ε-iron monosilicide, -4.5% uniaxial strain parallel to [111]
functional: vdW-DF2
lowest zone-centre optic mode frequency (negative when imaginary): 198.9 1/cm

O3-potassium chromium disulfide, AFM stacking of FM (10-10) layers
functional: r²SCAN
ρ: 3.168 g cm⁻³
average nearest-neighbor distance: 2.616 angstrom

MgCd3Zn2S6 (P3m1), +0.75% uniaxial strain along [1-100]
functional: PBE
a: 4.057 angstrom
c-axis lattice parameter: 19.91 angstrom
ρ: 4.028 g cm⁻³
average nearest-neighbor distance: 2.452 angstrom
minimum distance from Mg to its nearest neighbors: 2.459 angstrom
longest Mg bond length in the first coordination shell: 2.469 angstrom

SbB₇N₈ (Cm, No. 8), -1.5% uniaxial strain parallel to [010]
functional: PBE+D3(BJ)
mean atomic volume: 11.2 Å3/atom